| Crystal | Space group | System | lab value | Functional | Result |
|---|---|---|---|---|---|
| SnPt3 | #59 | NM calculation | SnPt3 (phase not stated): formation enthalpy -200 kJ/mol, or -0.52 eV/atom | r2SCAN | formation energy from the elements -0.29 eV per atom |
| Bi12SiO20 | I23 | - | - | r2SCAN | net magnetization 0.00 μB per atom |
| Bi3NbO7 | C2221 | interstitial N | - | r²SCAN, against HSE06's band edges | donor transition level below the conduction band minimum 1.79 eV; acceptor transition level relative to the valence band maximum 1.41 eV |
| Bi15NiV16O64 | I-4m2 | - | - | r2SCAN | density 6.18 g/cm³; cohesive energy (E_coh) 5.15 eV per atom |